## clean AlN (112̄0) facet, reaction H2O(g) → OH* + H* (dissociative adsorption; OH goes to the Al atom and H to the N atom) at two bonded surface atoms (bare Al and bare N), surface cell area 1.07 nm²
r²SCAN+rVV10 results
remark: not checked against measurements
adsorption energy of the reactant before it reacts (negative values mean binding): -1.97 eV
energy of reaction from isolated reactants to product, at the best site identified: -2.24 eV